[r2SCAN on r2SCAN+rVV10 geometries] antipolar o-HfO2 (210) film (Pbca, freestanding, 8 cation layers thick), indices for (a, b, c) = (10.0, 5.2, 5.0) Å, 6 H2O(ads) per 73 Å² on each side (remark: not checked against measurements; sensitive to the arrangement of H): unsigned vacuum potential jump ΔV_vac between opposite faces = 0.00 eV
[LDA on r2SCAN+rVV10 geometries] 6-cation-layer rutile (P42/mnm) TiO2(100) slab in vacuum, double-sided adsorption, 5 HF per side per (2×2) cell of 54 Å² (remark: not checked against measurements; some molecules are loosely bound and turn easily; sensitive to the arrangement of H): unsigned vacuum potential jump ΔV_vac between opposite faces = 0.01 eV
[r2SCAN+rVV10] a free-standing (010) film of 6 cation layers cut from polar orthorhombic (Pca21) ZrO2, polar axis c, with 4 H2O taken up on each face per 27 Å² cell (remark: not checked against measurements; some molecules are loosely bound and turn easily; sensitive to the arrangement of H): unsigned vacuum potential jump ΔV_vac between opposite faces = 0.02 eV